In4Al3As4Sb3 (Imm2), neutral Sb-on-As antisite (site 1 of 4), 28-atom cell, from the pure elements | HSE06 (remark: doubtful: it includes the strain energy of another functional's geometry) | ΔE_f: 0.5 eV
Ag1 Hf1 Zn1 (I4mm), neutral V(Hf), 27-atom cell, chemical potentials of the pure elements | vdW-DF-C09 (remark: doubtful: it includes the strain energy of another functional's geometry) | ΔE_f: 2.2 eV
ordered In0.625Al0.375P0.125Sb0.875 (Pm), neutral V(Sb) (site 2 of 7), 32-atom cell, chemical potentials of the pure elements | r2SCAN | ΔE_f: 2.8 eV
ordered TaW0.5Mo0.5 (F-43m), neutral V(W), 32-atom cell, chemical potentials of the pure elements | r2SCAN | ΔE_f: 4.4 eV
Ta5 Ti2 (I4/mmm), neutral V(Ti), Ta-rich case, periodic cell with 35 atoms | HSE06 (remark: doubtful: it includes the strain energy of another functional's geometry) | ΔE_f: 0.5 eV
Co1 H6 K2 Mg1 (P-3), neutral V(H), 30-atom cell, chemical potentials of the pure elements | LDA (remark: doubtful: it includes the strain energy of another functional's geometry) | ΔE_f: 0.5 eV
O4 Si1 Ti1 (F-43m), neutral Si(Ti), 24-atom cell, chemical potentials of the pure elements | LDA (remark: doubtful: it includes the strain energy of another functional's geometry) | ΔE_f: 1.2 eV
Cu1 Nb1 Pd6 (P4/mmm), neutral Cu(Nb), 32-atom cell, chemical potentials of the pure elements | HSE06 (remark: doubtful: it includes the strain energy of another functional's geometry) | ΔE_f: 2.5 eV
InGa3Al2N6 (C222), neutral In-on-Ga antisite (site 2 of 2), 24-atom cell, from the pure elements | LDA (remark: doubtful: it includes the strain energy of another functional's geometry) | ΔE_f: 1.4 eV
Ge2 O6 Sn1 Zn1 (R3), neutral V(Zn), 40-atom cell, chemical potentials of the pure elements | MS-B86bl (remark: doubtful: it includes the strain energy of another functional's geometry) | ΔE_f: 0.0 eV
FeCoGaSi (F-43m), neutral Ga-on-Fe antisite, 32-atom cell, from the pure elements | r2SCAN+rVV10 (remark: doubtful) | ΔE_f: 2.1 eV
Ag1 Cu2 Pd3 (P-3m1), neutral Pd(Ag), 54-atom cell, chemical potentials of the pure elements | vdW-DF3-opt2 (remark: doubtful: it includes the strain energy of another functional's geometry) | ΔE_f: -0.1 eV
Ga2 Ni5 Si1 (I4/mmm), neutral Si(Ni) (next to 8 Ni and 4 Si), 32-atom cell, chemical potentials of the pure elements | HSE06 (remark: doubtful: it includes the strain energy of another functional's geometry) | ΔE_f: -0.6 eV
ordered Mg0.4Hg0.4Zn0.2S (Cm), neutral V(S) (next to 1 Hg, 1 Mg and 2 Zn), 30-atom cell, chemical potentials of the pure elements | LAK (remark: doubtful: it includes the strain energy of another functional's geometry) | ΔE_f: 2.1 eV
Ba1 Cl1 N1 Sr1 (R3m), neutral O(i), 28-atom cell, chemical potentials of the pure elements | LDA (remark: doubtful: it includes the strain energy of another functional's geometry) | ΔE_f: -3.4 eV
Ge10 Si1 Sn1 (P3m1), neutral V(Sn), 48-atom cell, chemical potentials of the pure elements | PET-OMAD-S (machine-learned potential) | ΔE_f: 1.3 eV